Calculated properties

NiAs-type PtSn (P63/mmc), Lu substituting for Pt, 1 in 16
functional: HSE06
remark: doubtful
energy of substitution: 1.68 eV

δ-WN (P6̄m2), Ru replacing W, substituted fraction x = 1/18
functional: PET-MAD-S 1.6 (machine-learned potential)
energy of substitution: 0.64 eV

α-PbO2-type SnO₂ (Pbcn), Re replacing Sn, substituted fraction x = 1/8
functional: AM05
remark: doubtful: it includes the strain energy of another functional's geometry
energy of substitution: 2.29 eV

BaZnGa (P6₃/mmc), Sr replacing Ba, substituted fraction x = 1/8
functional: r2SCAN+D4
energy of substitution: -0.04 eV

CaSnO3 (R-3), Ba substituting for Ca, 1 in 6
functional: SCAN
remark: doubtful: it includes the strain energy of another functional's geometry
energy of substitution: 0.94 eV

A15 Ti₃Ir (Pm3̄n), Sb replacing Ti, substituted fraction x = 1/24
functional: SevenNet-0 (machine-learned potential)
energy of substitution: 0.08 eV

melilite-type Ba₂CuGe₂O₇, F replacing O (next to 2 Ge), substituted fraction x = 1/28
functional: PBEsol
energy of substitution: -0.16 eV

β-MoSi₂, C replacing Si, substituted fraction x = 1/18
functional: PBEsol
energy of substitution: 3.89 eV

BeZn4S5 (I-4m2), B substituting for Zn (site 2 of 2), 1 in 20
functional: r2SCAN
energy of substitution: 4.08 eV

Sr2RuPt3Ge4 (P-4m2), Ag substituting for Pt (4-fold site), 1 in 9
functional: r2SCAN+rVV10
remark: doubtful: it includes the strain energy of another functional's geometry
energy of substitution: 1.85 eV

A15 V₃Au, Rh replacing vanadium, substituted fraction x = 1/24
functional: PBEsol
energy of substitution: -0.58 eV

auricupride (AuCu₃), Mg replacing Cu, substituted fraction x = 1/24
functional: r2SCAN
energy of substitution: -0.59 eV

SrCu2Si2 (I4/mmm), Pt substituting for Cu, 1 in 10
functional: r2SCAN+D3(BJ)-ATM+SOC
energy of substitution: -1.43 eV

beta-ZrSi (Cmcm), Bi replacing Si, substituted fraction x = 1/12
functional: MACE-MPA-0 (machine-learned potential)
energy of substitution: 2.62 eV

LaCo (R3̄m), Ni replacing Co, substituted fraction x = 1/14
functional: r2SCAN
energy of substitution: -0.63 eV

Pd₇ZnAs₂Te₂ (C2/m), In replacing Pd (6-fold site), substituted fraction x = 1/28
functional: PET-OMat-S (machine-learned potential)
energy of substitution: 0.75 eV

Ca2Zn2Bi3 (P-1), In substituting for Bi (next to 1 Bi, 6 Ca and 1 Zn), 1 in 12
functional: MACE-MPA-0 (machine-learned potential)
energy of substitution: 0.57 eV

CsKSb₃ (Fmmm), Sr replacing K, substituted fraction x = 1/6
functional: HSE06
remark: doubtful: it includes the strain energy of another functional's geometry
energy of substitution: -0.72 eV

Sr₂Rh₅Zn₅ (Pmmm), Eu replacing Sr (next to 12 Rh and 6 Zn), substituted fraction x = 1/4
functional: HSE06
remark: doubtful: it includes the strain energy of another functional's geometry
energy of substitution: -0.11 eV

CeNi₂Al₃ (P6/mmm), Lu replacing Ce, substituted fraction x = 1/6
functional: MS1
remark: doubtful: it includes the strain energy of another functional's geometry
energy of substitution: -0.05 eV

SiO₂ (C2/m), Ga replacing Si (site 2 of 3), substituted fraction x = 1/12
functional: HSE06
remark: doubtful: it includes the strain energy of another functional's geometry
energy of substitution: 6.82 eV

La₅Ru₃Ga₂ (I2₁3), Al replacing Ga, substituted fraction x = 1/8
functional: HSE06
energy of substitution: 0.17 eV

K₂BaMgP₂O₈ (P3̄m1), Sn replacing P, substituted fraction x = 1/6
functional: SevenNet-0+D3(BJ) (machine-learned potential)
energy of substitution: 6.75 eV

Ga8Te2Se5S (P1), Cl substituting for Te (site 2 of 2), 1 in 4
functional: SOGGA
remark: doubtful: it includes the strain energy of another functional's geometry
energy of substitution: -0.25 eV